At the r2SCAN level, orthorhombic Pt-Sn compound Pt4Sn in Imma, #74 shows a ΔE_f of -0.23 eV atom⁻¹.